Q: What does GGA-PBE give for Sr2BiNbO6 [Pmm2] (remark: doubtful)?
A: The orientationally averaged effective hole mass (harmonic average) is 1.079 m0.

Task: estimate the GGA-PBE result for NaLi2CuTiSe4 [P-42m] (at 2 gigapascals).
Answer: a-axis lattice constant 6.140 Å, lattice constant c 5.646 Å, mass density 3.622 g/cm3, average nearest-neighbor distance 2.477 Å, d_min(Li–first shell) 2.566 Å and maximum distance from Li to its first-shell neighbors 2.566 Å

Task: estimate the GGA-PBEsol result for rock-salt AgBr [Fm-3m].
Answer: CBM effective mass 0.18 m0
In the lab, it shows an electron mass of 0.289 m_e (polaron mass, low temperature, cyclotron resonance).

Q: What does PBE+U give for HfVO4 [P-4m2]?
A: The largest atomic spin magnetic moment is 0.912 μB.